compound & symmetry & case & theory & remark & surface energy per unit area [J/m^2] \\
\hline
Mg$_3$S$_2$Se & Immm, orthorhombic & (010) slab, 13.2 Å thick film & r2SCAN+D4 & doubtful: it includes the strain energy of another functional's geometry & 0.57 \\